formula; space group; method; mean imaginary part of the interband dielectric function from 800 to 2500 nm
CePt3B; P4mm, #99; r2SCAN meta-GGA; 30
ScMg3Rh3; Cmmm, #65; r2SCAN meta-GGA; 22
Zr4PdZn3; P4/mmm, #123; r2SCAN meta-GGA; 39
Ba2Ga4Al; P2_1/m, #11; r2SCAN meta-GGA; 35
LaRhCu2; Pmmn, #59; r2SCAN meta-GGA; 35
CaFeRuGe2; I-4m2, #119; r2SCAN meta-GGA; 20
Ta3NbRu2; Cmmm; r2SCAN meta-GGA; 46
Ba2Ni2Ga; R-3m, #166; r2SCAN+rVV10; 17
La2PtGa5; Cmcm, #63; r2SCAN meta-GGA; 35
Hf2IrAu3; P4mm, #99; r2SCAN meta-GGA; 15
Pd5Pt3; R-3m, #166; r2SCAN meta-GGA; 52
LaPt3Cu2; P6/mmm; r2SCAN meta-GGA; 31
PuRh2Au; P4/mmm; r2SCAN meta-GGA; 16
SrAgZnSn2; I-4m2, #119; r2SCAN meta-GGA; 16
Hf2PdCu3Al2; P3m1; r2SCAN meta-GGA; 29
Ta2Pd8Ga; Immm, #71; r2SCAN meta-GGA; 27
LaNiSb; P6_3mc, #186; r2SCAN meta-GGA; 20
La2PdPtSn4; Pm, #6; r2SCAN meta-GGA; 23
LaRh3Si2; P6/mmm, #191; r2SCAN meta-GGA; 29
Ta5AlP2; I4/mcm, #140; r2SCAN meta-GGA; 38
Rh5IrPt4; P4/mmm; r2SCAN meta-GGA; 79
La3SeS2; P-3m1, #164; r2SCAN+rVV10; 6.4
Sr2Pt6GeP; Pmmn, #59; r2SCAN meta-GGA; 39
Sr2PdSi2; C2/m, #12; r2SCAN meta-GGA; 18